Simulation summary

Crystal & Functional & Remark & Eth (thermochemical, 0 K) [eV] \\
\hline
reaction GaFI(g) + e⁻ → GaF(g) + I⁻(g) & ωB97M-V//ωB97X-D3(BJ) & not checked against measurements & -2.32 \\